Calculated properties

YScNb2Si2 in Ima2 by SevenNet-0 (machine-learned potential) -> volume 20 Å³ per atom